crystal, symmetry, functional, average distance from the In site to its 4 nearest neighbors [angstrom]
In2PAs, #11, r2SCAN, 2.674